[PBE] KIn4 in I4/mmm, (100) surface, 7.4 Å film: specific surface energy = 0.40 J/m2
[r²SCAN+rVV10] CaFCl in P63/mmc, (11-20) surface, 5.9 Å film: VBM depth below vacuum = 6.87 eV
[r²SCAN+D3(BJ)-ATM] quartz-type germanium dioxide, neutral vacancy on the Ge sublattice (V_Ge), 27-atom cell, O-rich: E_f = 6.80 eV
[MACE-MPA-0 (machine-learned potential)] YScTa2O8 in P2: volume per atom = 12.6 Å³ per atom
[PBEsol] (010)-oriented baddeleyite-type titanium dioxide surface in P21/c, 9.7 Å film: specific surface energy = 2.21 J/m2; vs experimental value: TiO2 (rutile, P42/mnm): mean surface energy 2.2 J/m² (calorimetry)
[LDA] (001)-oriented B31 nickel monosilicide surface, 11.3 Å film: theoretical band gap Eg = 0.00 eV; vs experimental value: bulk NiSi (Pnma): band gap 0 eV (metallic, no gap)
[LDA] PdAu, slab cut parallel to the (11-20) plane, about 8 Å thick, with Cu for the outermost Au: electron work function = 5.13 eV
[WC] WSiC2 in R3m: electronic density of states near the Fermi level (within about 0.2 eV) = 0.389 states/eV per atom, Fermi velocity averaged over the Fermi surface = 3.459 10⁵ m/s
[MACE-MPA-0 (machine-learned potential)] ZrNiSi2 in Pmn21, (100) surface, 7.7 Å film: specific surface energy = 1.57 J/m2
[PBE] (001)-oriented CuAuSn surface in I4/mmm, 12.8 Å film: electron work function = 4.44 eV
[SevenNet-l3i5 (machine-learned potential)] Mn6FeCu in Pm-3, neutral vacancy on the Cu sublattice (V_Cu), 32-atom cell, from the pure elements: E_f = 0.39 eV
[PET-OMAD-S (machine-learned potential)] (10-10)-oriented WTeO6 surface in R-3, 7.3 Å film: specific surface energy = 0.86 J/m2